Calculated properties

Crystal & Space group & System & Method & Remark & Result \\
\hline
corundum-type Ti2O3 & R-3c, rhombohedral & titanium-site lead, 1/16 substitution & hybrid DFT (HSE06) & - & electronic DOS in a window of about ±0.4 eV centered on the Fermi energy 0.145 states/eV per atom \\
YbCr2Si2 & I4/mmm & Lu substituting for Yb, 1 in 5 & MS1 & doubtful: the cell isn't fully relaxed; 4f moments left out & electronic DOS in a window of about ±0.4 eV centered on the Fermi energy 0.548 states/eV per atom; electron spin polarization in an energy window around E_F 2.67 %; net spin magnetisation per cell 0.561 μ_B; max. atomic spin moment m_s 2.741 μ_B \\
NiGaSn & F-43m & In substituting for Ga, 1 in 8 & optB86b-vdW & - & electronic DOS in a window of about ±0.4 eV centered on the Fermi energy 0.371 states/eV per atom \\
Nb5Ni4P4 & P-1, triclinic & - & DFT (r2SCAN) & - & electronic DOS in a window of about ±0.4 eV centered on the Fermi energy 0.458 states/eV per atom \\
BaPd4Bi2 & P42/mnm, tetragonal & bismuth-site lead, 1/8 substitution & hybrid DFT (HSE06) & - & electronic DOS in a window of about ±0.4 eV centered on the Fermi energy 0.419 states/eV per atom \\
BaLaAl2Ge2 & P-3m1, trigonal & neutral aluminum-site vacancy, 54 atoms/cell & hybrid DFT (HSE06) & doubtful: the cells may differ in a second way, such as a distortion that only some of them made, so their differences needn't come from the stated change & electronic DOS in a window of about ±0.4 eV centered on the Fermi energy 0.363 states/eV per atom \\
Ti4Ir7Ge6 & Im-3m, cubic & neutral germanium-on-titanium antisite, 34 atoms/cell & r2SCAN+D3(BJ) & doubtful: the average over energy may be far from the value at the Fermi level itself, and can even change the other way & electronic DOS in a window of about ±0.4 eV centered on the Fermi energy 0.469 states/eV per atom \\
Fe11Si5 & Pm-3m, cubic & - & HISS & - & electronic DOS in a window of about ±0.4 eV centered on the Fermi energy 0.277 states/eV per atom; electron spin polarization in an energy window around E_F -22.67 %; max. atomic spin moment m_s 3.224 μ_B \\
V3C2Si & P63/mmc, hexagonal & neutral vanadium-site vacancy (6-fold site), 48 atoms/cell & MS-B86bl & - & electronic DOS in a window of about ±0.4 eV centered on the Fermi energy 0.618 states/eV per atom \\
Ta2Mo2Se7Te & Pm, monoclinic & neutral molybdenum-on-tantalum antisite (next to 4 Se and 2 Te), 24 atoms/cell & HSE12s & - & electronic DOS in a window of about ±0.4 eV centered on the Fermi energy 0.382 states/eV per atom \\
La3InSn3 & C2/m, monoclinic & - & hybrid DFT (HSE06) & - & electronic DOS in a window of about ±0.4 eV centered on the Fermi energy 0.531 states/eV per atom \\
Hf3Ni4Ge2Si2 & Immm, orthorhombic & - & DFT (PBEsol) & - & electronic DOS in a window of about ±0.4 eV centered on the Fermi energy 0.370 states/eV per atom; VRH shear modulus G 110.8 GPa; polycrystalline Young's modulus (Hill) 276.5 GPa; highest zone-center phonon frequency of the computed cell 413.3 cm-1; VRH Poisson's ratio 0.248; longitudinal sound velocity v_l (polycrystalline) 5.625 km/s \\
HfNb7Al2C6 & P3m1, trigonal & carbon-site boron (site 6 of 6), 4.17% B doping & hybrid DFT (HSE06) & - & electronic DOS in a window of about ±0.4 eV centered on the Fermi energy 0.185 states/eV per atom \\
RhCuAl2 & Fm-3m, cubic & neutral rhodium-site vacancy, 32 atoms/cell & hybrid DFT (HSE06) & - & electronic DOS in a window of about ±0.4 eV centered on the Fermi energy 0.314 states/eV per atom \\
SrIn5 & P6/mmm, hexagonal & neutral strontium-on-indium antisite (14-fold site), 36 atoms/cell & DFT (PBEsol) & doubtful & electronic DOS in a window of about ±0.4 eV centered on the Fermi energy 0.529 states/eV per atom \\
Ba5InGa2 & I4/mcm, tetragonal & neutral argon interstitial, 32 atoms/cell & DFT (r2SCAN) & - & electronic DOS in a window of about ±0.4 eV centered on the Fermi energy 0.952 states/eV per atom \\
Au8AgIn2 & Immm, orthorhombic & neutral gold-site vacancy (12-fold site), 33 atoms/cell & DFT (PBEsol) & - & electronic DOS in a window of about ±0.4 eV centered on the Fermi energy 0.321 states/eV per atom \\
UReB3 & P63/mmc & Zr substituting for U, 1 in 6 & hybrid DFT (HSE06) & - & electronic DOS in a window of about ±0.4 eV centered on the Fermi energy 0.255 states/eV per atom \\
HfPtGa & P-62c, hexagonal & hafnium-site tantalum, 1/12 substitution & DFT (r2SCAN) & - & electronic DOS in a window of about ±0.4 eV centered on the Fermi energy 0.293 states/eV per atom \\
YSc2Al & P4/mmm, tetragonal & neutral aluminum-site vacancy, 32 atoms/cell & hybrid DFT (HSE06) & - & electronic DOS in a window of about ±0.4 eV centered on the Fermi energy 1.120 states/eV per atom \\
Mg2CeNi9 & R-3m, rhombohedral & nickel-site cobalt (site 1 of 3), 1/36 substitution & DFT (r2SCAN) & - & electronic DOS in a window of about ±0.4 eV centered on the Fermi energy 0.962 states/eV per atom; electron spin polarization in an energy window around E_F -46.60 %; max. atomic spin moment m_s 1.835 μ_B \\
VCr2Pd & Ama2 & - & DFT (PBEsol) & doubtful & electronic DOS in a window of about ±0.4 eV centered on the Fermi energy 1.343 states/eV per atom; max. atomic spin moment m_s 0.464 μ_B \\
Pd3AuP8 & R-3, rhombohedral & - & DFT (PBEsol) & - & electronic DOS in a window of about ±0.4 eV centered on the Fermi energy 0.356 states/eV per atom; VRH shear modulus G 72.39 GPa; polycrystalline Young's modulus (Hill) 187.3 GPa; stiffness matrix element C11 239.3 GPa; stiffness matrix element C12 96.54 GPa; stiffness matrix element C13 116.1 GPa \\
Hf3TiBi2P2 & P3m1 & O substituting for P (next to 3 Hf and 3 Ti), 25% O & hybrid DFT (HSE06) & - & electronic DOS in a window of about ±0.4 eV centered on the Fermi energy 0.365 states/eV per atom \\
Ir2AuSi2 & I4/mmm, tetragonal & silicon-site antimony, 1/18 substitution & optB86b-vdW & - & electronic DOS in a window of about ±0.4 eV centered on the Fermi energy 0.206 states/eV per atom \\
MgLa2Pd3As4 & P-4m2, tetragonal & magnesium-site calcium, 1/4 substitution & DFT (r2SCAN) & - & electronic DOS in a window of about ±0.4 eV centered on the Fermi energy 0.319 states/eV per atom \\
Sr3Ti2AlO9 & P-3m1, trigonal & titanium-site tungsten, 1/6 substitution & DFT (r2SCAN) & - & electronic DOS in a window of about ±0.4 eV centered on the Fermi energy 0.254 states/eV per atom \\
Y3InN2 & P63/mmc, hexagonal & yttrium-site bismuth (3-fold site), 1/18 substitution & r2SCAN+SOC & - & electronic DOS in a window of about ±0.4 eV centered on the Fermi energy 0.298 states/eV per atom \\
Au4Ag7 & P-6m2 & Cd substituting for Au (11-fold site), 1 in 16 & hybrid DFT (HSE06) & - & electronic DOS in a window of about ±0.4 eV centered on the Fermi energy 0.247 states/eV per atom \\
Sc10In3Sb3 & P-62m, hexagonal & - & rMS-RPBEl & - & electronic DOS in a window of about ±0.4 eV centered on the Fermi energy 0.759 states/eV per atom \\
In4N3P & P3m1, trigonal & neutral indium-site vacancy (site 4 of 4), 32 atoms/cell & DFT (PBEsol) & - & electronic DOS in a window of about ±0.4 eV centered on the Fermi energy 0.252 states/eV per atom \\
V5RuGe2 & P-4m2 & Pd substituting for Ru, 1 in 4 & hybrid DFT (HSE06) & - & electronic DOS in a window of about ±0.4 eV centered on the Fermi energy 0.445 states/eV per atom \\